Q: What does TASK give for an N vacancy near the SiO2/polar-GaN interfaces (1.3 Å deep in GaN, interface 1, Ga-face (0001) GaN/SiO2) (remark: one site in one model; a metastable level in HSE06; the defect moves or rebonds away from this site; includes a wider rearrangement of the stack; an unsure charge correction; the same calculation in HSE06 missed its lab check)?
A: The transition level above valence band of GaN (+3/+2) is 1.78 eV and the transition level above valence band of GaN (+2/+1) is 1.76 eV.